FeCoPdAu (#47)
functional: BLYP
D(E) averaged from about 0.2 eV below to about 0.2 eV above E_F: 0.872 states/eV per atom
average Fermi velocity: 3.142 10⁵ m/s
degree of spin polarisation around E_F: -69.75 %
largest on-site spin moment: 2.952 μB

Zr3TiO8 (#21)
functional: SevenNet-l3i5 (machine-learned potential)
V/N: 14.1 Å3/atom